Task: estimate the HSE06 + transition-state theory with r2SCAN prefactors result for interstitial H in amorphous In-Hf oxide (In:Hf = 5:1) (mean over samples) (remark: a learned potential made the glass; the activation energy is too high, to judge by measurements on In-Ga-Zn oxides).
Answer: log10 of the defect diffusivity in cm²/s, charge +1, 100 °C -18.0, log10 of the defect diffusivity in cm²/s, charge +1, 200 °C -14.4, log10 of the defect diffusivity in cm²/s, charge +1, 300 °C -12.1 and log10 of the defect diffusivity in cm²/s, charge +1, 400 °C -10.4

Q: What does r2SCAN give for an O atom (neighbours Zn at 2.05 Å (which has 4 O), In at 2.10 Å (5 O), In at 2.22 Å (7 O), In at 2.24 Å (5 O); 3.9 Å from the defect) at an O vacancy holding one H (charge +1; as H on metal; the missing O was bonded to 4 In and 1 Zn; nearest metals Zn at 2.1 Å, In at 2.3 Å, In at 2.3 Å, In at 2.5 Å and In at 2.7 Å) in amorphous In-Zn oxide (In:Zn = 2:1) (remark: not checked against measurements; a learned potential made the glass; without the cell's charged background, about 0.2 eV higher per unit of positive charge; with the core hole its sign may differ)?
A: The O 1s XPS binding energy shift (initial-state approximation) referenced to the mean of all O sites in the defect-free film is 0.48 eV and the initial-state ΔBE(O 1s) vs. the same atom without the defect is 0.30 eV.

Task: estimate the PBEsol on HSE06 geometries result for the vacancy-H pair (Va_Ga–Hᵢ) in zinc-blende gallium phosphide in No. 216 (charge 0, spin 1, about C3v symmetry, nucleus: Ga with 4 P at 2.36 Å, 4.6 Å from the atom with the most spin, mean of 3 alike).
Answer: atomic spin population (Voronoi partitioning) 0.000 electrons

Task: estimate the r2SCAN ΔSCF on r2SCAN+rVV10 geometries result for an N atom (bonded to N and C, and to Zr of the surface) of intact adsorbed benzotriazole on clean monoclinic ZrO₂(1̄11) slab (surface coverage 0.75 nm⁻²) (remark: not checked against measurements).
Answer: initial-state part of the N 1s shift (relative to N bonded to N and C in gaseous benzotriazole) 2.22 eV

Task: estimate the PBEsol + non-self-consistent spin-orbit coupling on rescaled r2SCAN geometries result for a freestanding (011̄2) thin film (t = 0.42 nm) of trigonal Pt₂Al₃ in No. 164 (thickness of 6 atomic planes).
Answer: N(E_F) 0.433 states/(eV atom)

Task: estimate the PBEsol result for a Pd monomer on Rh(111).
Answer: adatom–Rh bond length (shortest) at the most stable site 2.56 angstrom, adatom height at the lowest-energy site, relative to the outermost atom of the clean surface 2.04 angstrom, Bader charge at the lowest-energy site -0.02 e, absolute value of the Hirshfeld-projected spin moment on the adatom, most stable site 0.00 μB and energy of the hcp hollow relative to the fcc hollow 0.037 eV

Task: estimate the rev-vdW-DF2 result for the band of the Si-O stretch of O bonded to Mo and Si (mixed with the symmetric Mo-O stretch of O bonded to Mo; Mo-O stretch of O bonded to Mo and Si; one mode per cell) at the reacting site after the step O-SiMe3* + MoO2Cl2 → O-MoO2Cl* + SiMe3Cl (earlier: SiMe3(NMe2) binds at O-H and loses NMe2 as HNMe2) on alpha-cristobalite SiO₂ (101) surface carrying 4.9 × 10¹⁴ single silanols/cm² (supercell cross-section 1.6 nm²) (remark: the product may have lower forms).
Answer: average length of the bonds undergoing the stretching vibration 1.645 angstrom

Q: What does r2SCAN give for a Zn atom (bonded to 4 O; 3.74 Å from the defect) at an O vacancy with one H 2.3 Å away (charge -1; as H on metal; the missing O was bonded to 1 In and 3 Zn; the metals nearest to the vacant site are In at 1.9 Å, Zn at 2.0 Å, Zn at 2.2 Å, Zn at 2.2 Å and In at 3.0 Å) in amorphous In-Zn mixed oxide with a molar In-to-Zn ratio of 1:1 (remark: such values missed their lab check; a learned potential made the glass; it may ionize in a larger cell; metals trap two of the electrons, and in HSE06 such forms are almost never as stable as charge +1)?
A: The zinc-67 quadrupolar coupling C_Q is -22.2 MHz and the electric field gradient asymmetry parameter is 0.64.

Q: What does PBEsol at r2SCAN's lattice give for Au on Si's site next to interstitial Li in diamond cubic Si in Fd-3m (charge 0, C3v symmetry) (remark: the ground state's spin is unsure)?
A: The average distance between the defect Li and its 3 neighbouring Si atoms in a supercell of 64 lattice sites sampled at a single k-point is 2.459 angstrom.

Q: What does PBEsol give for TiO₂:La,Li (rutile, 1 La_Ti + 1 Li_i in 16 f.u.) (most stable of the configurations tested, unstressed P1 structure, axes as in ideal rutile with a ≤ b) (remark: the same calculation in PBEsol on the r2SCAN+rVV10 structure missed its lab check; the rutile cell is partly reconstructed; the rutile cell can't hold a distortion that may lower it)?
A: The ε_∞,aa is 6.46, the high-frequency relative permittivity ε_∞ in the b direction is 6.52 and the high-frequency relative permittivity parallel to the c axis is 7.82.

Q: What does PBEsol give for the Al_Si substitutional defect at the (111) twin boundary in MnP-type NiSi (area per solute atom of 1.14 nm²) (remark: not checked against measurements; the cut leaves faces that lie above the crystal's plain ones)?
A: The Rice-Wang ΔW_sep per solute, no solute migration to a better surface site after cleavage (< 0 embrittling) is -0.08 eV.

Task: estimate the HISS + transition-state theory with r2SCAN prefactors result for Cl_i in a-InGaZnO₄ (mean value over the sites) (remark: a learned potential made the glass; not checked against measurements; a lower hop is often missed; one hop doesn't show how mobile it is).
Answer: log10 ν for the lowest-barrier Cl move to another site, ν in s⁻¹, q = -1, at 100 °C -4.5, log10 ν for the lowest-barrier Cl move to another site, ν in s⁻¹, q = -1, at 250 °C 0.5 and log10 ν for the lowest-barrier Cl move to another site, ν in s⁻¹, q = -1, at 400 °C 3.2

Q: What does HSE06 on r2SCAN geometries give for an O atom (bonded to 2 In and 2 Zn at 1.96 to 2.25 Å) in amorphous In-Zn oxide (In:Zn = 1:2) (defect-free, quenched sample 5) (remark: such values missed their lab check; a learned potential made the glass)?
A: The ¹⁷O NMR quadrupolar coupling parameter C_Q is -3.81 MHz.

Task: estimate the HSE06 result for interstitial H near the interface of HfO2 on In-terminated InAs(001) (1.3 Å into the InAs from interface 1, the upper cation-terminated (001) face of InAs against HfO2, bonded to 1 O at charge +1, bonded to 1 O at charge -1) (remark: one site in one model; its depth differs with its charge).
Answer: total spin moment in charge state +1 0.00 μB, H–O bond length, the shortest bond of the H atom, in charge state +1 0.961 angstrom and partial charge of the hydrogen atom from intrinsic atomic orbitals, charge state +1 0.38 e

Task: estimate the PBEsol result for grain-boundary diffusion of B along the (112̄3)[11̄00] symmetric tilt boundary of hcp Ru (remark: the same calculation in r2SCAN missed its lab check).
Answer: E_m of interstitial B along [11̄00] 1.42 eV and E_m of interstitial B along [112̄2̄] 1.72 eV

Q: What does rev-vdW-DF2 give for H atom transfer from adsorbed CH₂NH to the Al-terminated NiAl(100) surface, leaving CH₂N*?
A: The stretched N-H bond length in the TS geometry (bond breaking) is 1.60 angstrom, the ν‡ (magnitude of the imaginary frequency, fixed slab) is 1423 cm^-1, the Q_ads^TS (Bader, net) is -2.10 e and the zero-point vibrational energy correction to the forward reaction barrier is -0.23 eV.